DFT results

Within a fit to the RPA's screening (on r²SCAN's bands), NaBeSb (sodium beryllium antimonide) (#194) is found to have an inverse range of the dielectric screening of 1.10 Å⁻¹.
Within a fit to the RPA's screening (on r²SCAN's bands), Mg4TeSe2S (#121) is found to have an inverse range of the dielectric screening of 1.14 Å⁻¹.
Within a fit to the RPA's screening (on r²SCAN's bands), Be4In3Al5S16 (beryllium indium aluminum sulfide) (#166) is found to have an inverse range of the dielectric screening of 1.31 Å⁻¹.
Within a fit to the RPA's screening (on r²SCAN's bands), Pb2AlBr7 (P31m) is found to have an inverse range of the dielectric screening of 1.14 Å⁻¹.
Zn2TeS (#26) was studied in a fit to the RPA's screening (on r²SCAN's bands), where its inverse range of the dielectric screening equals 1.23 Å⁻¹.
GeSeS (Pm) was studied in a fit to the RPA's screening (on r²SCAN's bands), where its inverse range of the dielectric screening equals 1.22 Å⁻¹.
Within a fit to the RPA's screening (on r²SCAN's bands), CsLiHg2Br6 (cesium lithium mercury bromide) (#2) is found to have an inverse range of the dielectric screening of 1.20 Å⁻¹.
Within a fit to the RPA's screening (on r²SCAN's bands), Ba2PCl (#166) is found to have an inverse range of the dielectric screening of 1.17 Å⁻¹.
wurtzite-derived beryllium silicon nitride was studied in a fit to the RPA's screening (on r²SCAN's bands), where its inverse range of the dielectric screening equals 1.49 Å⁻¹.
Na4TeO5 (#79) was studied in a fit to the RPA's screening (on r²SCAN's bands), where its inverse range of the dielectric screening equals 1.35 Å⁻¹.
Within a fit to the RPA's screening (on r²SCAN's bands), lutetium oxysulfide (Lu2O2S) (#164) is found to have an inverse range of the dielectric screening of 1.44 Å⁻¹.
Within a fit to the RPA's screening (on r²SCAN's bands), Hg2As3Br (#15) is found to have an inverse range of the dielectric screening of 1.21 Å⁻¹.
LuScCl3 (lutetium scandium chloride) (#12) was studied in a fit to the RPA's screening (on r²SCAN's bands), where its inverse range of the dielectric screening equals 1.27 Å⁻¹.
γ-cuprous iodide was studied in a fit to the RPA's screening (on r²SCAN's bands), where its inverse range of the dielectric screening equals 1.24 Å⁻¹.
Within a fit to the RPA's screening (on r²SCAN's bands), Ra2BaI6 (radium barium iodide) (#164) is found to have an inverse range of the dielectric screening of 1.15 Å⁻¹.
Within a fit to the RPA's screening (on r²SCAN's bands), chalcopyrite copper aluminum sulfide is found to have an inverse range of the dielectric screening of 1.28 Å⁻¹.